First-principles data

Within r2SCAN, Ti at the Σ13 (320)[001] symmetric tilt grain boundary in fcc Cu (substituting for Cu 1.3 Å from the boundary plane, one solute atom per 0.69 nm²) (remark: this method missed its lab check) is found to have an energy change on moving the solute from a substitutional site in bulk Cu to the segregation site of -0.10 eV.